Simulation summary

manganese(II) iodide (#58) | HSE | formation energy per atom: -0.88 eV per atom; vs observed: MnI2 (P-3m1): formation enthalpy = -59.3 kcal/mol (298 K)